Crystal, Symmetry, Case, Functional, Result
trigonal Al2In4P3Sb3, P3m1, +1.6% uniaxial strain along [11-20], r2SCAN meta-GGA, E_strained − E_unstrained 1.539 meV per atom; applied uniaxial stress (σ > 0 for tension) 1.179 GPa
K2YBiS4, P2/m, "+2.25% uniaxial strain along [100], other dimensions held", PET-OMAD-S (machine-learned potential), E_strained − E_unstrained 3.414 meV per atom; applied uniaxial stress (σ > 0 for tension) 1.847 GPa
tetragonal In2BP3, I-4m2, -0.5% biaxial strain in the (001) plane, GGA-PBEsol, "E_strained − E_unstrained 0.456 meV per atom; average in-plane normal stress (+ tensile, − compressive) -0.645 GPa"
orthorhombic Al4NAs3, Amm2, +2% biaxial strain in the (010) plane, PET-OMAD-S (machine-learned potential), "E_strained − E_unstrained 7.119 meV per atom; average in-plane normal stress (+ tensile, − compressive) 2.927 GPa"
emplectite (BiCuS2), -, -0.8% uniaxial strain along [001], GGA-PBEsol, E_strained − E_unstrained 0.246 meV per atom; applied uniaxial stress (σ > 0 for tension) -0.461 GPa
AgAlTe2, I-42d, -1.6% uniaxial strain along [110], GGA-PBEsol, E_strained − E_unstrained 1.196 meV per atom; applied uniaxial stress (σ > 0 for tension) -0.798 GPa
tetragonal Mg3BN3, P4/mmm, +1.6% biaxial strain in the (001) plane, GGA-PBEsol, "E_strained − E_unstrained 4.427 meV per atom; average in-plane normal stress (+ tensile, − compressive) 4.090 GPa"
wurtzite AlSb, -, +0.75% biaxial strain in the (0001) plane, rSCAN, "E_strained − E_unstrained 1.304 meV per atom; average in-plane normal stress (+ tensile, − compressive) 0.945 GPa"
tetragonal Bi2O2Se, I4/mmm, "+1% uniaxial strain along [100], other dimensions held", GGA-PBEsol, E_strained − E_unstrained 0.916 meV per atom; applied uniaxial stress (σ > 0 for tension) 1.600 GPa
hexagonal CdBaOSe, P63mc, +1.5% biaxial strain in the (0001) plane, r²SCAN+D4, "E_strained − E_unstrained 3.354 meV per atom; average in-plane normal stress (+ tensile, − compressive) 1.415 GPa"
cubic SnZnCo2, Fm-3m, +1.6% biaxial strain in the (110) plane, PET-OMat-S (machine-learned potential), "E_strained − E_unstrained 5.071 meV per atom; average in-plane normal stress (+ tensile, − compressive) 3.603 GPa"
monoclinic PbSi5, C2/m, +1.2% biaxial strain in the (001) plane, GGA-PBEsol, "E_strained − E_unstrained 3.262 meV per atom; average in-plane normal stress (+ tensile, − compressive) 1.896 GPa"
rhombohedral SnGe2C, R3m, -2% biaxial strain in the (0001) plane, PET-OMAD-S (machine-learned potential), "E_strained − E_unstrained 9.720 meV per atom; average in-plane normal stress (+ tensile, − compressive) -4.271 GPa"
rutile SnO2, -, +3.6% uniaxial strain along [001], mBEEF, E_strained − E_unstrained 15.55 meV per atom; applied uniaxial stress (σ > 0 for tension) 11.92 GPa
tetragonal CuPN2, I-42d, +1.5% uniaxial strain along [110], GGA-PBEsol, E_strained − E_unstrained 1.707 meV per atom; applied uniaxial stress (σ > 0 for tension) 3.972 GPa
tetragonal Au4Ti, I4/m, +2.4% biaxial strain in the (110) plane, PET-OMAD-S (machine-learned potential), "E_strained − E_unstrained 10.56 meV per atom; average in-plane normal stress (+ tensile, − compressive) 4.266 GPa"
monoclinic Li3Cs2At5, C2/m, +2.4% biaxial strain in the (100) plane, GGA-PBEsol, "E_strained − E_unstrained 1.901 meV per atom; average in-plane normal stress (+ tensile, − compressive) 0.307 GPa"
rhombohedral GaScN2, R-3m, -2% uniaxial strain along [0001], r²SCAN+rVV10, E_strained − E_unstrained 5.667 meV per atom; applied uniaxial stress (σ > 0 for tension) -8.529 GPa
tetragonal BSi2As, I-42d, "+1% biaxial strain in the (100) plane, other dimensions held", MACE-MPA-0 (machine-learned potential), "E_strained − E_unstrained 1.723 meV per atom; average in-plane normal stress (+ tensile, − compressive) 1.667 GPa"
tetragonal Al5PSb4, I-4, +2.4% biaxial strain in the (001) plane, LAK, "E_strained − E_unstrained 9.736 meV per atom; average in-plane normal stress (+ tensile, − compressive) 2.220 GPa"
monoclinic InGeS3, C2/m, -3% biaxial strain in the (001) plane, DFT-LDA, "E_strained − E_unstrained 8.985 meV per atom; average in-plane normal stress (+ tensile, − compressive) -2.253 GPa"
monoclinic Zn2Ge2P3Sb, C2, -2.4% uniaxial strain along [010], r2SCAN meta-GGA, E_strained − E_unstrained 3.367 meV per atom; applied uniaxial stress (σ > 0 for tension) -2.019 GPa
wurtzite CdS, P63mc, +1.5% biaxial strain in the (0001) plane, r2SCAN meta-GGA, "E_strained − E_unstrained 2.927 meV per atom; average in-plane normal stress (+ tensile, − compressive) 1.367 GPa"
trigonal TiSn4S4Se6, P3m1, +2.25% biaxial strain in the (0001) plane, rVV10, "E_strained − E_unstrained 8.577 meV per atom; average in-plane normal stress (+ tensile, − compressive) 2.362 GPa"
monoclinic WKCsO2F4, Cm, "+3% biaxial strain in the (001) plane, other dimensions held", r2SCAN meta-GGA, "E_strained − E_unstrained 4.408 meV per atom; average in-plane normal stress (+ tensile, − compressive) 1.204 GPa"
rhombohedral CuAuF6, R-3, +4.5% shear strain between [0001] and [11-20], r²SCAN+SOC, E_strained − E_unstrained 2.614 meV per atom; tangential stress 1.352 GPa
tetragonal BaO2, I4/mmm, -0.75% uniaxial strain along [110], r2SCAN meta-GGA, E_strained − E_unstrained 0.497 meV per atom; applied uniaxial stress (σ > 0 for tension) -1.038 GPa
orthorhombic Hg4CdSe3Te2, Imm2, +0.8% biaxial strain in the (001) plane, r2SCAN meta-GGA, "E_strained − E_unstrained 0.449 meV per atom; average in-plane normal stress (+ tensile, − compressive) 0.276 GPa"
monoclinic ZrCaGeO5, C2/c, -1.6% biaxial strain in the (001) plane, CHGNet 0.3.0 (machine-learned potential), "E_strained − E_unstrained 3.713 meV per atom; average in-plane normal stress (+ tensile, − compressive) -2.715 GPa"
rhombohedral Al2In3P4Sb, R3m, +1.5% biaxial strain in the (0001) plane, r²SCAN+rVV10, "E_strained − E_unstrained 4.914 meV per atom; average in-plane normal stress (+ tensile, − compressive) 2.066 GPa"
cubic Lu3MgO, Pm-3m, "+3% biaxial strain in the (111) plane, other dimensions held", PET-OMAD-S (machine-learned potential), "E_strained − E_unstrained 19.48 meV per atom; average in-plane normal stress (+ tensile, − compressive) 4.786 GPa"
monoclinic InB3N4, Cm, -1% biaxial strain in the (001) plane, SevenNet-l3i5 (machine-learned potential), "E_strained − E_unstrained 2.184 meV per atom; average in-plane normal stress (+ tensile, − compressive) -3.798 GPa"